DFT results

r2SCAN run on AgCdPS4 in I-4 finished: V/N = 24 Å^3/atom
optB88-vdW run on In₂Ga₃Al₂Sb₇ (indium gallium aluminum antimonide) in No. 160 (remark: doubtful: it includes the strain energy of another functional's geometry) finished: heat of formation = -0.1 eV atom⁻¹
HSE06 run on Sc-Ta-In compound ScTa₂In₄ in No. 139 (remark: without LO-TO splitting) finished: highest Γ-point phonon frequency = 208 cm^-1
r2SCAN run on Zr-Bi-Ga compound Zr₃Bi₂Ga in No. 63 finished: elastic Debye temperature θD = 255.1 K
PBEsol run on SiO₂ (silicon dioxide) in No. 182, -1.6% uniaxial strain along [0001] finished: electron effective mass m* = 0.57 mₑ; vs lab value: SiO2 (amorphous): electron mass = 0.5 m_e (film, tunnelling effective mass, thermally grown thin oxide, Fowler-Nordheim tunnelling)
SevenNet-l3i5 (machine-learned potential) run on Co-Ni-Cu compound CoNiCu₂ in No. 187 finished: heat of formation = 0.1 eV atom⁻¹
r2SCAN+D3(BJ) run on V₂NbSe₄Te₂ in No. 156, spins ferromagnetic finished: magnetic moment per atom = 0.1 μB per atom
HSE06 run on BaSb₅O₈ in No. 83 (remark: doubtful: it includes the strain energy of another functional's geometry) finished: heat of formation = -1.2 eV atom⁻¹
r2SCAN run on Ru-Pt-Ag-Cu compound RuPt₂AgCu₄ in No. 166 finished: magnetic moment per atom = 0.3 μB per atom
HSE06 run on AlB2-type NbB2 in P6/mmm, +6.75% shear strain between [1-100] and [11-20] finished: N(E) within ~0.2 eV of EF = 0.274 states/eV per atom, mean carrier speed at the Fermi energy = 10.03 10⁵ m/s
PBEsol run on V₂PdAgS₄ (vanadium palladium silver sulfide) in No. 149 finished: V/N = 16 Å^3/atom
BLYP run on AlAsO4 in Cmcm finished: electron effective mass m* = 0.41 mₑ
PET-MAD-S 1.6 (machine-learned potential) run on Cu₃AsSe₄ in No. 38 finished: V/N = 22 Å^3/atom
HSE06 run on Be₂BO₃H in No. 167, -3% biaxial strain in the (0001) plane finished: cell parameter a = 4.302 Å, lattice constant c = 24.07 Å, volumetric mass density = 2.010 g cm⁻³, average nearest-neighbour interatomic distance = 1.396 Å, shortest Be–neighbor distance in the first coordination shell = 1.456 Å, maximum distance from Be to its first-shell neighbors = 1.577 Å
rVV10 run on C₆H₉AlF₃NO in No. 14 (remark: without LO-TO splitting) finished: highest Γ-point phonon frequency = 3553 cm^-1
PBEsol run on MgSn4Te5 in I4/m finished: elastic stiffness c44 = 15.21 GPa, ν (Hill average) = 0.262, isotropic aggregate VP = 3.636 km s⁻¹, polycrystalline transverse sound velocity = 2.066 km s⁻¹, elastic Debye temperature θD = 219.6 K